Computed values

| Compound | System | Method | Remark | Result |
|---|---|---|---|---|
| Ru(C<sub>6</sub>H<sub>6</sub>)(chd)-exposed amorphous HfO<sub>2</sub> (6.7 OH·nm⁻²) carrying O-Ru(C<sub>6</sub>H<sub>6</sub>)(chd·H)* from reaction with O-H* | reaction Ru(C6H6)(chd·H)* + H2 → RuH(C6H6)* + chd·H2, 1.19 nm² of surface per supercell | rev-vdW-DF2//r²SCAN+rVV10 | not checked against measurements; one patch of a glass that a learned potential made | reaction energy between isolated reactants and isolated products, surface annealed -0.12 eV |
| Ru(0001) with a (2×2) overlayer of 0.25 ML O in hcp hollow sites | reaction HfCl4 → HfCl3* + Cl* at a full inhibitor layer of (dimethylamino)trimethylsilane (bound by SiMe3(NMe2) → SiC3H9* + C2H6N*; 1.1 per nm²), 1.76 nm² periodic slab, gas held at 10 Pa | transition-state theory on optB88-vdW//r²SCAN+rVV10 | not checked against measurements; with estimated vibrations | Arrhenius activation energy of the reaction from the adsorbed state at 250 °C 0.33 eV; base-10 logarithm of the unimolecular rate constant from the adsorbed state in s⁻¹ at 250 °C 9.9; log10 of the rate constant of the reverse reaction in s⁻¹ at 250 °C 12.6; log10 of the forward turnover frequency in s⁻¹ at 250 °C, neglecting the reverse reaction 4.1 |